Simulation summary

alpha-cristobalite SiO2 (101) surface carrying 4.9 × 10¹⁴ single silanols/cm², band of the rock of CH3 bonded to N (mixed with the antisymmetric N-C stretch of CH3 bonded to N; bend of OH bonded to Si; the 3rd highest in wavenumber of 3 such; one mode per cell) at the reacting site before the step O-Mo(NMe2)3* → O-MoH(NMe2)2* + MeN=CH2 (earlier: Mo(NMe2)4 binds at O-H and loses NMe2 as HNMe2), 1.6 nm² cell; rev-vdW-DF2 (remark: such values missed their lab check in r2SCAN+rVV10); harmonic wavenumber 994 cm-1